First-principles data

crystal  symmetry  theory  result
orthorhombic Ca₈Pd₅AuZn₂  Fmm2  DFT (r2SCAN)  mean separation ⟨d⟩ between palladium and its 2 closest neighbors 2.686 Å
Pd3PtO2Cl4  C2/m  DFT (r2SCAN)  mean separation ⟨d⟩ between palladium and its 2 closest neighbors 2.023 Å; mean separation ⟨d⟩ between platinum and its 2 closest neighbors 2.017 Å